DFT results

formula	symmetry	method	onset of direct absorption at 1 per μm [eV]	computed onset above band gap [eV]	onset of direct absorption at 10 per μm [eV]	direct absorption at 589 nm [per μm]	efficiency of an ideal solar cell 0.5 μm thick by direct absorption [%]
Cs2AuTaS4	Fddd	r2SCAN+rVV10 shifted to the HSE06 gap	3.38	0.21	3.65	0.00	1.7